{"compound": "polar orthorhombic (Pca21) ZrO2 with Sr on 3.12% of the cation sites and compensating vacancies on 1.56% of the O sites", "system": "(111) film at -2% biaxial strain, one quasi-random Zr31SrO63 cell, lowest unconstrained path found for polarization reversal in 32 formula units", "method": "HSE06 on r2SCAN+rVV10 geometries", "computed band gap (at the transition state) [eV]": 5.2}
{"compound": "polar Pca2₁ phase of HfO2 with 3.12 cat.% Mg and compensating vacancies on 1.56% of O sites", "system": "(111) film at -2% biaxial strain, one quasi-random Hf31MgO63 cell, uniform polarization reversal with oxygen crossing the cation planes, through Pbcm", "method": "HSE06 on r2SCAN+rVV10 geometries", "computed band gap (at the transition state) [eV]": 5.1}